* lacroixite (NaAlPO4F), neutral Al antisite on the P site (AlP), 48-site supercell: DSH computed ε(lowest unoccupied) − ε(highest occupied) 5.390 eV, net μ_spin per cell 2 μB, maximum spin magnetic moment on a single atom 0.821 μB
* rubidium manganese fluoride (Rb2MnF5) [No. 123], Mg substitutional on Mn (MgMn), 1/4 substitution: DFT-HSE06 computed ε(lowest unoccupied) − ε(highest occupied) 2.335 eV, net μ_spin per cell 3 μB, maximum spin magnetic moment on a single atom 3.470 μB
* 2H-MoS2 [No. 194], La substitutional on Mo (LaMo), 1/8 substitution: r²SCAN+D3(BJ) computed ε(lowest unoccupied) − ε(highest occupied) 0.000 eV
* In7P5Sb2 [No. 1], Ru substitutional on In (RuIn) (site 1 of 7), 1/14 substitution: DFT-HSE06 computed ε(lowest unoccupied) − ε(highest occupied) 0.000 eV
* chalcopyrite CuAlTe2, Hf substitutional on Al (HfAl), with 10% hafnium: MS0 computed ε(lowest unoccupied) − ε(highest occupied) 0.363 eV
* In3GaAl4As8 [Pm], neutral As vacancy (site 8 of 8), 32-atom cell: DFT-r2SCAN computed ε(lowest unoccupied) − ε(highest occupied) 0.000 eV
* alpha-As2Te3 [C2/m], Sc substituting for Te (site 1 of 3), 1 in 18: DFT-HSE06 computed ε(lowest unoccupied) − ε(highest occupied) 0.000 eV
* Ga7AlTe4Se4 [No. 156]: N12 computed ε(lowest unoccupied) − ε(highest occupied) 0.172 eV
* MoSTe [P3m1]: BEEF-vdW computed ε(lowest unoccupied) − ε(highest occupied) 0.000 eV
* lead sulfide (PbS) [No. 194], Bi substitutional on Pb (BiPb), 1/18 substitution: DFT-PBEsol computed ε(lowest unoccupied) − ε(highest occupied) 0.000 eV
* InAl4AsSb4 [No. 160], Mg substitutional on In (MgIn), 1/4 substitution: DFT-HSE06 computed ε(lowest unoccupied) − ε(highest occupied) 0.000 eV
* cubic perovskite SrSiO3, Mo substitutional on Si (MoSi), 1/8 substitution: DFT-HSE06 (remark: doubtful: the run may have ended in a false, metastable or unconverged electronic or spin state) computed ε(lowest unoccupied) − ε(highest occupied) 1.647 eV
* lanthanum yttrium oxide (LaYO2) [No. 166]: DFT-HSE06 computed ε(lowest unoccupied) − ε(highest occupied) 0.000 eV
* lithium niobium oxide (LiNbO3) [No. 6], Hf substitutional on Nb (HfNb), 1/6 substitution: revM06 computed ε(lowest unoccupied) − ε(highest occupied) 4.375 eV, net μ_spin per cell 1 μB, maximum spin magnetic moment on a single atom 0.732 μB
* thortveitite-type Sc2Si2O7, Te substitutional on Sc (TeSc), 1/8 substitution: DFT-r2SCAN computed ε(lowest unoccupied) − ε(highest occupied) 1.147 eV
* Bi2Sb2Te3 [R-3m], Pb substituting for Bi, 1 in 8: DFT (LDA) computed ε(lowest unoccupied) − ε(highest occupied) 0.000 eV
* Zr2TiPd2Ni2As4 [P1], C substituting for As (7-fold site), 1 in 12: DFT-HSE06 computed ε(lowest unoccupied) − ε(highest occupied) 0.000 eV
* tetragonal LaVO4 [No. 141], Ir substitutional on vanadium (Ir(V)), 1/6 substitution: DFT-HSE06 computed ε(lowest unoccupied) − ε(highest occupied) 1.977 eV
* B3 BeSe, Cr substitutional on Be (CrBe), 1/27 substitution: DFT-PBEsol (remark: doubtful: the run may have ended in a false, metastable or unconverged electronic or spin state) computed ε(lowest unoccupied) − ε(highest occupied) 0.000 eV
* In6AlAs5Sb2 [No. 1], neutral Cu interstitial (Cu(i)), 28-site supercell: BEEF-vdW computed ε(lowest unoccupied) − ε(highest occupied) 0.000 eV
* silver indium selenide (AgInSe2) [No. 166], Mn substitutional on Ag (MnAg), with 25% manganese: BLYP (remark: doubtful: the moment doesn't fit the electron count, so bands are partly filled on this k-mesh) computed ε(lowest unoccupied) − ε(highest occupied) 0.000 eV
* Mg2CdZnO4 [P-4m2], neutral Zn vacancy, 32-atom cell: DFT (LDA) computed ε(lowest unoccupied) − ε(highest occupied) 0.111 eV
* Sn3Ge3Si10 [No. 8], In substitutional on Ge (InGe) (site 1 of 3), 1/6 substitution: DFT-HSE06 computed ε(lowest unoccupied) − ε(highest occupied) 0.000 eV
* scandium tantalum sulfide (ScTaS4) [No. 10], As substitutional on S (AsS) (next to 2 Sc and 1 Ta), 1/16 substitution: HSE06+D3(BJ) computed ε(lowest unoccupied) − ε(highest occupied) 0.000 eV